With B3LYP, we obtain for trigonal Li2Ti3Pd2AuInAl2 [P3m1, trigonal] a theoretical energy gap of 1.32 eV.